Simulation summary

Calculations on the reaction O-H* + LaCp3 → O-La(C5H5)2* + CpH (first ligand exchange) on hydroxylated Al2O3(0001) of the α phase, with 15.3 bridging OH groups per nm² (simulation cell of area 1.37 nm²) with r²SCAN+rVV10 (remark: a ligand has slipped in that state) yield a ΔE_ZPE for reactant adsorption before reaction of -0.01 eV.

With transition-state theory on PBEsol with r²SCAN+rVV10's prefactor, we obtain for a single Ta adatom on W(110) under 1.5% of biaxial tension (remark: not checked against measurements) a hopping rate per path in the easiest direction at 25 °C of 0.095 s⁻¹, a hopping rate per path in the easiest direction at 100 °C of 42 s⁻¹, a hopping rate per path in the easiest direction at 250 °C of 44000 s⁻¹ and a hopping rate per path in the easiest direction at 400 °C of 2.1e+06 s⁻¹.

With DFT-r2SCAN, we obtain for substitutional Nb on the Si site at the 90° Shockley partial dislocation in silicon (Fd-3m, no. 227) (Burgers vector 1/6⟨112⟩, line along ⟨110⟩, glide plane (111), core structure: glide set, with the single-period reconstruction, one defect per 15.4 Å of line) a shortest interatomic distance from Nb in the bulk crystal (charge state 0) of 2.51 Å, a Lowdin charge of Nb, bulk defect in charge state 0 of 0.60 e, a Hirshfeld-projected atomic moment of niobium in the bulk for defect charge 0 of 0.73 Bohr magnetons and a relaxation volume in the bulk, charge state 0 of 10.0 Å3.

Calculations on vacancy-assisted antimony migration in titanium mononitride (Fm-3m, no. 225) (Ti-site substitutional–vacancy pair, vacancy also on the Ti site) with RPBE on r²SCAN geometries (remark: not checked against measurements; activation energies built on it missed their lab check) yield a barrier to long-range 3D migration of 3.38 eV and a highest transition-state energy among the impurity hops, referenced to the ground-state impurity–vacancy complex of 2.35 eV.

Calculations on interstitial Cr in Ta4N5 (I4/m) with DFT-r2SCAN (remark: not checked against measurements) yield a dissolution energy of Cr, referenced to bulk Cr of 1.21 eV.

Calculations on brittle cleavage on a (001) plane containing an interstitial carbon layer in molybdenum disilicide (I4/mmm, no. 139) (C11b structure, C sheet of 2.44 nm⁻² or 1 per 4 primitive surface cells, uncharged cell, fracture plane between atomic layers spaced 1.33 Å, Si outermost on each face) with RPBE on rescaled r²SCAN geometries (remark: not checked against measurements) yield a change in unrelaxed cleavage energy per C atom with respect to the pristine crystal of -2.77 eV, a σ_max of the rigid traction–separation curve (estimated at the r²SCAN peak position) of 27.5 GPa and a relative shift of the maximum traction from the pure-crystal value, estimated at the opening of maximum traction in r2SCAN of -14.6 %.

Calculations on the etch step (*Ge)2(*GeH)GeCl + H2O(g) → (*Ge)2GeCl(OH) + *GeH2 (H2O breaking the Ge-Ge dimer bond) on Ge(100)-(2×1):H with one H per dimer atom (in-plane cell area of 1.28 nm²) with r²SCAN+rVV10 (remark: so low a frequency is only rough) yield a lower bound for the imaginary wavenumber at the transition state of 135 cm^-1.

Calculations on the reaction Si-Si + H2S → Si-SH + H-Si of one molecule with one Si-Si bond in amorphous hydrogenated silicon with 10 at.% hydrogen content (simulated as H12Si108) (mean of representative bonds, n = 3) with PBE0-D3(BJ) on r²SCAN+rVV10 geometries (remark: barely checked against measurements; a learned potential made the glass; some cells of the glass have a lower form; probably about 0.2 eV too low, to judge by coupled cluster on molecules; many such bonds gave no path; at some sites the attacked bond doesn't fully break) yield an E_TS (vs. free gas + empty glass) of 1.74 eV.

With TASK, we obtain for V_Ga close to the coherent Al0.25Ga0.75N/GaN(0001) heterointerface, Al0.25Ga0.75N strained to GaN (in Al0.25Ga0.75N, 4.2 Å from interface 1 (GaN (0001), Ga face, against Al0.25Ga0.75N), 4 N first neighbours) (remark: one site in one model; one charge is only metastable; the defect moves or rebonds away from this site; not converged with the cell's size; the same calculation in HSE06 missed its lab check) an energy of the +4/+3 transition level relative to the valence-band edge of GaN of -0.47 eV.

Calculations on an O atom (bonded to 2 Ga at 1.80 Å) in amorphous In-Ga mixed oxide with a molar In-to-Ga ratio of 1:5 (undefected host, quenched structure no. 8) with HSE06 on r²SCAN geometries (remark: such values missed their lab check; a learned potential made the glass) yield a NQCC C_Q for ¹⁷O of -6.46 MHz.

Calculations on the reaction Ir(hfac)(CO)2* → Ir(CF3C(O)CC(CF3)O)(CO)2* + H* on Ir(211) precovered with 7.7 NH per nm² (1.82 nm² cell, hfac: hexafluoroacetylacetonate) with harmonic transition-state theory on RPBE//rev-vdW-DF2 (remark: the barrier may be far too high, as the path may not begin at the reactant's lowest pose; may be too fast, as any rise to the separated fragments isn't counted) yield a log10 of the unblocked reaction probability per gas-surface encounter at 300 °C (no blocking by the layer) of -32.9.

Calculations on a rock-salt SrO supercell with 1 of its 16 Sr atoms replaced by Mg (equilibrium R3m lattice, pseudocubic axes a, b, c from shortest to longest) with r²SCAN+rVV10 (remark: this method missed its lab check) yield a frequency of the soft mode polarized along a of 215 cm^-1, a soft-mode frequency (E ∥ b) of 215 cm^-1, a polar soft-mode frequency ω_SM along c of 215 cm^-1, a fractional soft-mode contribution to ε_ion along a of 0.16, a relative weight of the soft mode in the phonon part of the permittivity (E ∥ b) of 0.16 and a fraction of the c-axis ionic permittivity due to the soft mode of 0.16.

Calculations on Zn(Si) in 3C-silicon carbide (3C polytype, charge +1, spin 3/2, about Td symmetry, nucleus: C with 4 Si at 1.89 Å, 2.95 Å from the atom with the most spin, mean of 12 alike) with r²SCAN on HSE06 geometries yield a N↑ − N↓ in the atom's Voronoi cell of 0.053 electrons.

With PBEsol on HSE06 geometries, we obtain for the Ga(As)–As(Ga) pair in gallium(III) arsenide (charge -1, spin 1/2, about C3v symmetry, nucleus: Ga with 3 Ga at 2.39 Å and 1 As at 2.49 Å, part of the defect, 4.03 Å from the atom with the most spin) (remark: this charge is never the stable one) a N↑ − N↓ in the atom's Voronoi cell of 0.032 electrons.

With RPBE on rescaled r²SCAN geometries, we obtain for the Ru-Cl pair (Ru on Mo's site and Cl on Mo's site) in Mo (Im-3m) (108-site supercell, 3.25 Å apart, on lattice sites 3.15 Å apart, sharing 2 host neighbours) (remark: the same calculation in r2SCAN missed its lab check on indium's pairs in Cu and Ag) a binding energy (positive for attraction) of 0.270 eV.

Calculations on an O atom (bonded to H and C, and to In of the surface; donating an H bond to O) of intact adsorbed EtOH on bare bixbyite In2O3(111) (coverage 0.56 per nm²) with PBEsol ΔSCF on r²SCAN+rVV10 geometries (remark: not checked against measurements) yield an O 1s XPS binding-energy shift relative to O bonded to H and C in gaseous ethanol of -0.78 eV.

Calculations on the reaction O-Si(NMe2)3* + NH3 → O-Si(NH2)(NMe2)2* + HNMe2 (co-reactant's ligand exchange; following O-H* + Si(NMe2)4 → O-Si(NMe2)3* + HNMe2; the grafted Si is bonded to one O of the surface) on low-cristobalite SiO2(101) carrying 4.9 single (Q³) SiOH groups per 100 Å² (simulation cell of area 1.63 nm²) with RPBE//r²SCAN+rVV10 (remark: not checked against measurements) yield an E(pre-reaction complex) − E(surface) − E(gas-phase reactant) of -0.31 eV, an E_rxn (non-interacting reactants to non-interacting products) of -0.54 eV, a ΔE_rxn (separated reactants → separated products, best site found) of -0.59 eV, a relative energy of the adsorbed product state before desorption (separated reactants = 0) of -0.49 eV and a ΔE for desorption of the volatile product of -0.05 eV.

Calculations on a surface O atom (bonded to 3 Hf, and to Zr of the adsorbate; 0.6 Å below the adsorbate-free surface's top heavy atom) beside the adsorbed product of the step ZrCp(NMe2)3 → Zr(C5H5)(NMe2)2* + NMe2* on clean m-HfO2(-111) (surface coverage 0.76 nm⁻²) with HSE06 ΔSCF on r²SCAN+rVV10 geometries (remark: its lab check passed, but had no case like this; the product may have lower forms) yield an O 1s core ionization energy (relative to the vacuum level of the surface with no adsorbate, calibrated using one experimental peak) of 535.41 eV and an E_B(O 1s) − E_B(substrate O 1s) of -0.07 eV.

Calculations on interstitial N next to a vacancy of Al in Al6Re (Cmcm) (vacancy on the 8g Al site, in a hole beside the vacant site) with PBEsol + defect scattering theory (remark: not checked against measurements; only the initial slope, as a whole at.% may add far less; may not be converged with the cell's size) yield an isotropic average of the dilute-limit defect resistivity per at.% of 88.0 μΩ cm per at.%.

With DFT-r2SCAN, we obtain for Cu on In's site near the interface of amorphous HfO2 on amorphous In2O3 (3.2 Å into the amorphous In2O3 from interface 1) (remark: one site in one model; one charge is only metastable; the glass itself may hold the carrier; includes a wider rearrangement of the stack; involves a charge at which the stack's own anions bond to each other) an E_t − E_v (+4/+3), a-In2O3 of -0.06 eV, an E_t − E_v (+3/+2), a-In2O3 of -0.37 eV, an E_t − E_v (+2/+1), a-In2O3 of 1.19 eV and an E_t − E_v (+1/0), a-In2O3 of -0.12 eV.

With r²SCAN on HSE06 geometries, we obtain for Ag(Mg) in magnesia (charge +1, spin 1, about Oh symmetry, nucleus: O with 5 Mg at 2.11 to 2.13 Å and 1 Ag at 2.15 Å, 2.15 Å from the atom with the most spin, mean of 6 alike) a ¹⁷O quadrupole coupling constant of -4.50 MHz and a N↑ − N↓ in the atom's Voronoi cell of 0.188 electrons.

Calculations on an α-In2Se3-type monolayer of AlInSeTe2 (Te-Al-Se-In-Te from the bottom) (the polar form is the one with its fourfold metal below, uniform polarization reversal at fixed lattice, at the transition state) with r²SCAN+rVV10 (remark: not checked against measurements) yield a length of the shortest Al–Se bond at the 6-coordinated Al site of 2.47 Å, a longest Al–Se bond distance at the 6-coordinate Al site of 3.27 Å, a length of the shortest Al–Te bond at the 6-coordinated Al site of 2.72 Å, a longest Al–Te bond distance at the 6-coordinate Al site of 2.74 Å, an In–Se bond length at 4-coordinated In of 2.52 Å and a length of the shortest In–Te bond at the 4-coordinated In site of 2.79 Å.

Calculations on an In atom (bonded to 4 O; 3.14 Å from the defect) at an O vacancy with one H 2.1 Å away (charge -1; as H on metal; the missing O was bonded to 2 Ga and 1 Zn; the metals nearest to the vacant site are Ga at 1.4 Å, Ga at 1.4 Å, Zn at 1.9 Å, Ga at 3.8 Å and In at 3.8 Å) in a-InGaZnO4 at a low density of 5.24 g/cm³ with DFT-r2SCAN (remark: not checked against measurements; a learned potential made the glass; metals trap two of the electrons, and in HSE06 such forms are almost never as stable as charge +1; without the cell's charged background, about 0.2 eV higher per unit of positive charge; with the core hole its sign may differ) yield an initial-state indium 1s core-electron binding energy minus its mean value in the film without defects of -0.08 eV and an In 1s binding energy shift in the initial-state approximation, relative to the same atom without the defect of -0.06 eV.

Calculations on an interfacial In dangling bond backed by two P and one O, with H added, in Al2O3 on In-terminated InP(001) (interface 2: InP(001)/Al2O3, lower InP face, cation termination, 0.3 Å into InP) with DFT-HSE06 (remark: one site in one model; the defect moves or rebonds away from this site; a lower structure may be missing; not checked against measurements) yield a passivation reaction energy relative to H2 molecules, with the Fermi level at InP midgap (negative if exothermic) of 0.59 eV.